Simulation summary

crystal & space group & case & theory & remark & result \\
\hline
monoclinic Ga2Se3 & No. 12 & 2D slab, number of layers: 2 & rVV10 & - & directional harmonic mean hole mass ⟨1/mh*⟩⁻¹ 0.373 m_0 \\
hexagonal Ga6Ni4Ba & No. 187 & neutral antisite barium on the gallium sublattice (11-fold site), relative to the pure elements, supercell of 33 atoms & HSE06 & doubtful: it includes the strain energy of another functional's geometry & defect formation energy 2.9 eV \\
Ba2AuIn3Al4 & P-4m2 & Si substituting for In (4-fold site), 16.7% Si & vdW-DF3-opt1 & doubtful & DOS near EF (about ±0.4 eV) 0.341 states/eV per atom \\
monoclinic AlIn6Sb7 & No. 8 & germanium-for-indium substitution (site 4 of 6), 1/18 substitution & r2SCAN+rVV10 & doubtful & ΔE_sub 1.3 eV \\